{"compound": "(100)-oriented tetragonal ScNiGa5 surface", "space_group": "P4/mmm", "system": "spin-restricted", "method": "r²SCAN", "surface energy γ [J/m²]": 1.1}
{"compound": "(101)-oriented tetragonal Nb5Ge3 surface", "method": "r²SCAN", "surface energy γ [J/m²]": 1.9}
{"compound": "CdAl4Sb4S", "space_group": "R3m", "system": "(11-23) surface", "method": "r2SCAN+rVV10", "remark": "may be polar", "surface energy γ [J/m²]": 0.8}
{"compound": "MgHgCd2S4", "space_group": "I-42m", "system": "(101) surface", "method": "r2SCAN+rVV10", "surface energy γ [J/m²]": 0.7}
{"compound": "MgMo2O4", "space_group": "Fd-3m", "system": "(100) surface", "method": "r2SCAN+U", "surface energy γ [J/m²]": 1.7}
{"compound": "LaSnBi", "space_group": "Cmcm", "system": "(010) surface", "method": "r²SCAN", "surface energy γ [J/m²]": 0.9}
{"compound": "(021)-oriented triclinic BaAlGe5O2N7 surface", "space_group": "P1", "method": "r²SCAN", "remark": "may be polar", "surface energy γ [J/m²]": 1.6}
{"compound": "(01-18)-oriented rhombohedral Ti3MoC4 surface", "space_group": "R-3m", "method": "r²SCAN", "surface energy γ [J/m²]": 1.6}
{"compound": "Cu3V2O8", "space_group": "P-1", "system": "(011) surface", "method": "r²SCAN", "surface energy γ [J/m²]": 0.7}
{"compound": "(401)-oriented monoclinic As2TeSe2 surface", "space_group": "C2/m", "method": "r²SCAN", "surface energy γ [J/m²]": 0.1}
{"compound": "YCuAl", "space_group": "P-62m", "system": "(11-21) surface", "method": "r²SCAN", "surface energy γ [J/m²]": 1.4}
{"compound": "L10 MnPd", "space_group": "P4/mmm", "system": "(212) surface", "method": "r²SCAN", "surface energy γ [J/m²]": 1.9}